Simulation summary

| Crystal | Space group | System | Method | Remark | Result | measured |
|---|---|---|---|---|---|---|
| tetragonal HfZr$_2$Cu (110) | P4/mmm | film 11.1 angstroms in thickness | r2SCAN meta-GGA | - | density of states within about 0.2 eV of the Fermi level 1.203 states/eV per atom | - |
| monoclinic B$_5$As$_3$Sb$_2$ | C2 | - | TM | doubtful | electron effective mass 0.29 electron masses | - |
| trigonal SiC (silicon carbide) | P3m1 | Se$_{C}$ defect (site 5 of 5), 1 in every 20 substituted | HSE06 hybrid DFT | - | calculated widest gap near the Fermi level 1.005 eV; calculated gap between filled and empty levels 1.005 eV | undoped SiC (α (hexagonal), P63mc): band gap 3.0 eV |
| monoclinic BaFeN$_3$ | C2/m | - | DFT (PBEsol) | - | formation energy -0.46 eV per atom | - |